Computed values

compound & symmetry & system & functional & remark & result \\
\hline
In_3 cluster on the bare buckled-dimer Ge(100) surface in its p(2×2) cell & - & most stable horizontal arrangement & r²SCAN+rVV10 & may include a change of the surface itself & shortest intracluster In–In distance 2.93 Å; shortest distance to a surface Ge atom 2.71 Å; Q_Bader of the cluster 1.00 e; cluster net spin magnetic moment from Hirshfeld analysis 0.0 μ_B; cluster adhesion energy referenced to the unrelaxed gas-phase cluster in its supported shape (positive means bound) 5.90 eV \\
hexagonal La2O3 & P-3m1 & N on O's site next to a vacancy of O, charge -1, at a 4-fold site of O and a 6-fold site of O, Cs symmetry & RPBE at r²SCAN's lattice & - & interatomic distance d_N–La from the defect N, averaged over 4 adjacent La atoms 2.346 Å \\
clean SnO2(110) (rutile) & - & reaction Sn* + 4 CF3COOH(g) → Sn vacancy holding 4 H + Sn(CF3COO)4(g) at a top Sn atom (originally bonded to 5 O), 1.29 nm² surface cell & RPBE//r²SCAN+rVV10 & r2SCAN+rVV10 missed its lab check on which materials etch; sensitive to the slab's thickness & ΔE_rxn per atom removed (overall reaction) -0.99 eV \\
ZrO2 (polar orthorhombic, No. 29) doped with Si and Ce on 3.12% and 3.12% of the cation sites respectively & - & fully relaxed, one Zr30SiCeO64 special quasirandom structure (SQS), single-domain, x_1 along the long axis and x_3 along P, with P referenced to fluorite & LDA & not checked against measurements & elastic constant C44 79 GPa; elastic constant C55 79 GPa; elastic constant C66 115 GPa \\